Sc5Co [C2/m] was studied in r²SCAN, where its nearest neighbours (Sc–Co) equals 2.65 Å and its nearest neighbours (Sc–Sc) equals 3.07 Å.
Within r²SCAN, yttrium nickel gold boride (YNi$_3$AuB) [P6/mmm] is found to have a nearest neighbours (Ni–B) of 2.00 Å, a nearest neighbours (Ni–Au) of 2.66 Å, a nearest neighbours (Y–Ni) of 2.89 Å and a nearest neighbours (Y–Au) of 2.95 Å.
Within r²SCAN, strontium hafnium arsenide (SrHf$_3$As$_4$) [P6$_3$/mmc] is found to have a nearest neighbours (Hf–As) of 2.71 Å and a nearest neighbours (Sr–As) of 3.07 Å.
zirconium nickel germanide (ZrNi$_2$Ge$_2$) [P4/nmm] was studied in r²SCAN, where its nearest neighbours (Ni–Ge) equals 2.27 Å and its nearest neighbours (Zr–Ge) equals 2.90 Å.
radium manganese sulfide (RaMnS$_3$) [P6$_3$/mmc] was studied in r²SCAN, where its nearest neighbours (Mn–S) equals 2.35 Å and its nearest neighbours (Ra–S) equals 3.42 Å.
Within r²SCAN, barium bismuth fluoride (BaBiF$_6$) [R$\bar{3}$m] is found to have a nearest neighbours (Bi–F) of 2.13 Å and a nearest neighbours (Ba–F) of 2.80 Å.
Within r²SCAN, MnPd4Sb [C2/m] is found to have a nearest neighbours (Mn–Pd) of 2.72 Å and a nearest neighbours (Pd–Sb) of 2.72 Å.
Tl$_2$GeF$_6$ [P$\bar{3}$m1] was studied in r²SCAN, where its nearest neighbours (Ge–F) equals 1.81 Å and its nearest neighbours (Tl–F) equals 2.96 Å.
RbSb2Cl7 [P-1] was studied in r2SCAN+rVV10, where its nearest neighbours (Sb–Cl) equals 2.42 Å and its nearest neighbours (Rb–Cl) equals 3.32 Å.
In2AlMoO6 [R3] was studied in r2SCAN+U, where its nearest neighbours (Al–O) equals 1.91 Å, its nearest neighbours (In–O) equals 2.10 Å and its nearest neighbours (Mo–O) equals 2.11 Å.
Within r²SCAN, lanthanum iridium antimonide (LaIr$_2$Sb$_2$) [P4/nmm] is found to have a nearest neighbours (Ir–Sb) of 2.59 Å and a nearest neighbours (La–Ir) of 3.45 Å.
HfCrZn$_{11}$ intermetallic [C2/m] was studied in r²SCAN, where its nearest neighbours (Zn–Zn) equals 2.52 Å, its nearest neighbours (Cr–Zn) equals 2.56 Å and its nearest neighbours (Hf–Zn) equals 3.01 Å.